Simulation summary

ωB97X-D3(BJ) gives the homogeneous gas reaction in which BBr3 and SiH2Cl2 swap ligands to yield BHBr2 and SiHBrCl2 a reaction entropy change ΔS at 298 K and a pressure of 1 bar of 14.9 J/(mol K) and a ΔZPE of reaction of 2.5 kJ mol⁻¹.